[DFT-r2SCAN] orthorhombic Zn5Au6Mg [#71], (001) surface plane, t_film = 6.6 Å: mean distance to the nearest neighbour = 2.722 Å, distance between the film's outermost nuclei = 4.705 Å, shortest distance between two atoms = 2.691 Å